H adatom on Ru(10-15) with 1.8 1,3-cyclohexadiene molecules per nm² preadsorbed, 1.69 nm² cell, chd: 1,3-cyclohexadiene / rev-vdW-DF2 (remark: this method missed its lab check on clean surfaces) / ΔE_form, H2(g) reference: -0.64 eV
an In vacancy near the interface of pseudomorphic In0.5Ga0.5As on InP(001), 8.1 Å into the In0.5Ga0.5As from interface 1, at a site bonded to 4 As, Fermi level at the VBM of In0.5Ga0.5As, against tetragonal In / HSE06 (remark: one site in one model; a hybrid's energy for a metal is a doubtful reference; not checked against measurements) / defect formation energy in charge state -1: 3.92 eV / defect formation energy in charge state -2: 4.27 eV / defect formation energy in charge state -3: 4.85 eV
S-on-O substitution near the interface between an amorphous HfO2 overlayer and a MoS2 monolayer, 1.4 Å into the amorphous HfO2 from interface 2, at a site bonded to 3 Hf, Fermi level at the VBM of monolayer MoS2, against orthorhombic S8 and O2 molecules / HSE06+D3(BJ) (remark: one site in one model; includes a wider rearrangement of the stack; its depth differs with its charge; not checked against measurements) / defect formation energy in charge state +4: -2.89 eV
CH3N(CH2)CH2CH2N(ads) on CoSi2(110) with Co/Si termination / r2SCAN+rVV10//rev-vdW-DF2 (remark: the same calculation in rev-vdW-DF2 missed its lab check) / formation energy referenced to gas-phase CH4, NH3 and H2: 3.02 eV
interstitial O in amorphous InGaZnO4 of low density (5.53 g/cm³), at a site where it rests at charge 0 as a peroxide ion, with O bonded to Zn at 2.00 Å, In at 2.16 Å, and O bonded to Zn at 2.06 Å, Zn at 2.11 Å, In at 2.28 Å, Fermi level at the conduction band minimum, against ½O2 / HSE06 (relaxed in HSE06) (remark: a learned potential made the glass; not checked against measurements, and a related check on crystals missed; one site in one model; includes a lasting rearrangement of the glass) / formation energy in charge state -2: -1.11 eV
SiHI2 adsorbed on Si-terminated IrSi(011) (axes b < a < c) with 5.1 F per nm² adsorbed beforehand, surface cell area 1.57 nm² / r2SCAN+rVV10//rev-vdW-DF2 (remark: the same calculation in rev-vdW-DF2 missed its lab check on clean surfaces) / formation energy referenced to gas-phase HI, SiH4 and H2: -3.66 eV
HCOO adsorbed on Ir(211) precovered with 1.6 acac per nm², 1.82 nm² cell, acac: acetylacetonate / r2SCAN+rVV10//rev-vdW-DF2 (remark: the same calculation in rev-vdW-DF2 missed its lab check on clean surfaces; the layer rearranges into a lower form than its reference; the search may have missed a lower arrangement of the layer) / formation energy referenced to gas-phase H2O, CH4 and H2: 0.50 eV
O vacancy near the a-Al2O3/ZnO(11-20) interface, 0.8 Å into the amorphous Al2O3 from interface 2, at a site bonded to 2 Al + 1 Zn, Fermi level at the VBM of ZnO, against O2 molecules / HISS (remark: one site in one model; includes a wider rearrangement of the stack; not converged with the cell's size; a lower structure may be missing; not checked against measurements) / defect formation energy in charge state +2: -1.23 eV
atomic O on O-precovered Mo(321) (7.8 O/nm²), surface cell area 1.67 nm² / RPBE//rev-vdW-DF2 (remark: the same calculation in rev-vdW-DF2 missed its lab check on clean surfaces; the layer rearranges into a higher form than its reference, and a lower one may exist) / E_f (vs. H2O(g), H2(g)): -0.98 eV
nitrogen substituting for oxygen near the interface of amorphous SiO2 on amorphous InGaZnO4, 0.3 Å into the amorphous SiO2 from interface 1, at a site bonded to 1 In + 1 Si + 1 Zn, Fermi level at the VBM of amorphous InGaZnO4, against N2 molecules and O2 molecules / r²SCAN (remark: one site in one model; not checked against measurements) / defect formation energy in charge state 0: 4.76 eV
self-trapped holes (a peroxide at charge +2) in amorphous In-Zn oxide (In:Zn = 5:1), on atoms within a few Å of an O site at the top of the valence band, originally bonded to In at 2.16 Å, In at 2.16 Å, In at 2.25 Å, In at 2.49 Å, Fermi level at the conduction band minimum, against the perfect film / HISS (remark: a learned potential made the glass; not checked against measurements, and a related check on crystals missed; a single hole may be bound too weakly; one site in one model) / formation energy in charge state +1: 1.79 eV
Al(CH3)2/RhAl(110) adsorption system (Al/Rh-terminated, precovered with 15.8 Rh atoms nm⁻²), surface cell area 1.01 nm² / RPBE//rev-vdW-DF2 (remark: the same calculation in rev-vdW-DF2 missed its lab check on clean surfaces; an adsorbed state may be short-lived) / formation energy relative to Al(s), CH4(g) and H2(g): 0.20 eV / shift in adsorption energy vs. the clean surface (positive if weaker): -0.42 eV
O interstitial near SiO2 on polar-face 4H-SiC, 3.1 Å into the amorphous SiO2 from interface 1, the Si face, (0001), of 4H-SiC against SiO2, bonded to 1 O + 1 Si at charge 0, bonded to 2 Si at charge -2, Fermi level at the VBM of 4H-SiC, against O2 molecules / r²SCAN (remark: one site in one model; not checked against measurements) / defect formation energy in charge state 0: 1.84 eV / defect formation energy in charge state -2: 3.55 eV
SiH3SiH2 adsorbed on Rh(211) precovered with hexafluoroacetylacetonate at 1.7 per nm², 1.78 nm² cell, hfac: hexafluoroacetylacetonate / r2SCAN+rVV10//rev-vdW-DF2 (remark: the same calculation in rev-vdW-DF2 missed its lab check on clean surfaces; the layer rearranges into a higher form than its reference, and a lower one may exist; an adsorbate has partly split; an adsorbed state may be short-lived; the layer has a lower arrangement that the search missed; the search may have missed a lower arrangement of the layer; the slab's lower magnetic state isn't used) / E_f (vs. SiH4(g), H2(g)): -3.20 eV
an N vacancy near the interface of Al2O3 on Al0.25Ga0.75N(0001), 6.1 Å into the Al0.25Ga0.75N from interface 2, the N face, (000-1), of Al0.25Ga0.75N against Al2O3, at a site bonded to 4 Ga, Fermi level at the VBM of Al0.25Ga0.75N, against N2 molecules / HISS (remark: one site in one model; not converged with the cell's size; not checked against measurements) / defect formation energy in charge state +3: -2.28 eV
O vacancy occupied by a single H atom in amorphous In-W-Zn-O (In:W:Zn = 3:1:2), mean across sites, E_F at CBM, reservoirs ½O2 and ½H2 / HSE06 (relaxed in HSE06) (remark: a learned potential made the glass; not checked against measurements; single trapped electrons weren't searched, and may be lower in hybrids; at some sites another trap is over 1 eV lower) / formation energy in charge state -1: 3.60 eV
SiH3 adsorbed on the Si-terminated Mo3Si(110) surface pre-covered by 5.9 O nm⁻², surface cell area 1.35 nm² / r2SCAN+rVV10//rev-vdW-DF2 (remark: the same calculation in rev-vdW-DF2 missed its lab check on clean surfaces) / E_f (vs. SiH4(g), H2(g)): -1.35 eV / shift in adsorption energy vs. the clean surface (positive if weaker): -0.04 eV
CH3CCHCCH adsorbed on the Al-terminated NiAl(100) surface / r2SCAN+rVV10//rev-vdW-DF2 (remark: the same calculation in rev-vdW-DF2 missed its lab check) / E_f (vs. CH4(g), H2(g)): 5.03 eV
CH3C(CH2)NC(CH2)NCH(CH2)CH2 adsorbed on Ni/Si-terminated NiSi(010) (axes b < a < c) / r2SCAN+rVV10//rev-vdW-DF2 (remark: the same calculation in rev-vdW-DF2 missed its lab check) / formation energy referenced to gas-phase CH4, NH3 and H2: 6.59 eV
F-doped amorphous Ga-Zn-O (one F_O, Ga:Zn = 1:1), mean across sites, E_F at CBM, reservoirs ½F2 and ½O2 / HSE06 (remark: a learned potential made the glass; not checked against measurements) / formation energy in charge state +1: -0.03 eV
amorphous indium zinc oxide (In:Zn = 1:1 in atomic ratio) with interstitial oxygen, at a site where it rests at charge 0 as a peroxide ion, with O bonded to Zn at 1.99 Å, In at 2.13 Å, Zn at 2.46 Å, and O bonded to Zn at 1.94 Å, In at 2.42 Å, Fermi level at the conduction band minimum, against ½O2 / HSE06 (relaxed in HSE06) (remark: a learned potential made the glass; not checked against measurements, and a related check on crystals missed; one site in one model; a lower form of another sort isn't counted) / formation energy in charge state -1: 0.44 eV
CH3N(CH2)CH2CH(CH3)O on Al/Cu-terminated θ-CuAl2(101) / r2SCAN+rVV10//rev-vdW-DF2 (remark: the same calculation in rev-vdW-DF2 missed its lab check; the surface itself rearranges) / E_f (vs. CH4(g), NH3(g), H2O(g), H2(g)): 3.64 eV
Hf(HCl)CpNCl2 adsorbed on Hf/N-terminated HfN(100) / optB88-vdW//rev-vdW-DF2 (remark: the same calculation in rev-vdW-DF2 missed its lab check; an adsorbate's ring lies on the surface, and has nearly left its metal; some starts fell apart, so it may be short-lived) / formation energy referenced to solid Hf and gas-phase CH4, HCl, NH3 and H2: -2.56 eV
H adsorbed at the Si termination of PtSi(011) (b < a < c axis convention) in the presence of 5.1 pre-adsorbed H per nm², surface cell area 1.58 nm² / rev-vdW-DF2 (remark: this method missed its lab check on clean surfaces) / ΔE_form, H2(g) reference: 0.05 eV / shift in adsorption energy vs. the clean surface (positive if weaker): 0.70 eV
one Cl atom replacing one O atom in amorphous In-Ga-Zn oxide (In:Ga:Zn atomic ratio 4:2:3), in place of an O atom that had three In neighbors at 2.10, 2.11 and 2.18 Å, Fermi level at the bottom of the conduction band, with 1/2 Cl2 and 1/2 O2 as references / HISS (remark: a learned potential made the glass; not checked against measurements; one site in one model; may include the glass's own relaxation; includes a lasting rearrangement of the glass) / formation energy in charge state +1: 0.87 eV
AlH(CH3) on Al/Sc-terminated Al3Sc(111) with 8.6 preadsorbed CH3 per nm², surface cell area 1.16 nm² / optB88-vdW//rev-vdW-DF2 (remark: the same calculation in rev-vdW-DF2 missed its lab check on clean surfaces; the layer rearranges into a higher form than its reference, and a lower one may exist) / E_form (ref. Al(s), CH4(g)): 1.07 eV
single oxygen vacancy near the interface between (100)-oriented orthorhombic Hf0.5Zr0.5O2 and the amorphous Al2O3 beneath it, 1.9 Å into the amorphous Al2O3 from interface 2, at a site bonded to 3 Al, Fermi level at the VBM of orthorhombic Hf0.5Zr0.5O2, against O2 molecules / HISS (remark: one site in one model; not converged with the cell's size; not checked against measurements) / defect formation energy in charge state +1: 3.25 eV / defect formation energy in charge state 0: 6.97 eV
interstitial H2O (molecular or as 2 OH) in a-In-Ga-Zn-O with In:Ga:Zn = 2:1:2, mean over sites next to voids, E_F = E_CBM, referenced to gas-phase water / DD-PBE0 (remark: a learned potential made the glass; not checked against measurements, and a related check on crystals missed; without dispersion) / ΔH_f, charge 0, as a pair of hydroxyls: -0.79 eV
H interstitial in the interfacial region of HfO2 on In-terminated (001) InAs, 6.2 Å into the InAs from interface 1, the upper cation-terminated (001) face of InAs against HfO2, bonded to 1 As at charge +1, bonded to 1 In at charge -1, Fermi level at the VBM of InAs, against H2 molecules / HSE06 (remark: one site in one model; not checked against measurements) / defect formation energy in charge state +1: 0.46 eV / defect formation energy in charge state 0: 1.64 eV
As on the Ga site near the interface of Al2O3 on As-terminated GaAs(001), 5.2 Å into the GaAs from interface 2, the lower As-terminated (001) face of GaAs against Al2O3, at a site bonded to 4 As, Fermi level at the VBM of GaAs, against grey As and α-Ga / HISS (remark: one site in one model; a hybrid's energy for a metal is a doubtful reference; not checked against measurements) / defect formation energy in charge state +2: 1.31 eV / defect formation energy in charge state +1: 1.82 eV / defect formation energy in charge state 0: 2.68 eV
V_O near the HfO2/InP(001) interface (In-terminated InP), 2.1 Å into the amorphous HfO2 from interface 1, the upper cation-terminated (001) face of InP against HfO2, at a site bonded to 3 Hf, Fermi level at the VBM of InP, against O2 molecules / r²SCAN (remark: one site in one model; not checked against measurements) / defect formation energy in charge state +1: 3.63 eV
H_i defect in amorphous In-Si-Zn oxide, cation ratio In:Si:Zn = 3:1:2, mean over sites, E_F = E_CBM, vs. ½H2 / HSE06 (relaxed in HSE06) (remark: a learned potential made the glass; not checked against measurements; some of its traps are shallow in r2SCAN, and may ionise in a larger cell) / formation energy in charge state -1: 0.38 eV